DFT results

[DFT-PBE] Cu3Al4 (space group C2/m), (100) surface, 17.4 Å film: specific surface energy = 1.04 J/m2
[DFT-PBE] trigonal PbGe3(11-20) surface (space group P3m1, #156), 4.2-Å-thick slab: conduction band minimum below the vacuum level = 4.11 eV
[DFT-PBEsol] Fe3CoPdNi (space group Cm), (010) surface, 5.4 Å film: average DOS within approximately ±0.2 eV of the Fermi level = 1.057 states/eV per atom, spin polarization around the Fermi energy = -67.18 %, largest local magnetic moment (spin contribution) = 2.957 μ_B
[revTPSS] tetragonal IrPd (space group P4/mmm, #123) (remark: doubtful: it includes the strain energy of another functional's geometry): mixing energy relative to Pd and Ir in the Fm-3m structure = 175.5 meV per atom
[DFT-PBEsol] hexagonal CrSn2 (space group P6422, #181): average DOS within approximately ±0.2 eV of the Fermi level = 0.701 states/eV per atom, spin polarization around the Fermi energy = 10.11 %, largest local magnetic moment (spin contribution) = 2.736 μ_B
[DFT (LDA)] rock-salt magnesium oxide(110) surface, 10.5-Å-thick slab: VBM depth below vacuum = 5.01 eV [experiment: MgO (Fm-3m): ionisation energy = 6.7 eV (MIES)]
[DFT-HSE06] orthorhombic cesium lead bromide: computed direct gap Eg,dir = 3.837 eV
[PET-MAD-S 1.6 (machine-learned potential)] monoclinic Sc5InN6(100) surface (space group C2/m, #12), 4.8-Å-thick slab: specific surface energy = 3.29 J/m2
[DFT-r2SCAN] zinc-blende indium antimonide(110) surface, 9.4-Å-thick slab (remark: doubtful: it includes the strain energy of another functional's geometry): specific surface energy = 0.44 J/m2
[DFT-r2SCAN] Mo3NbV2S12, 2D form: electron work function = 6.15 eV
[DFT-PBEsol] tetragonal Pb3SSe2 (space group I4/mmm, #139), arsenic-on-selenium substitution (As(Se)), site fraction 1/10: ΔE_sub = 1.60 eV
[WC] ZB gallium arsenide: E_f = -0.33 eV per atom [experiment: formation enthalpy = -71 kJ/mol (298 K)]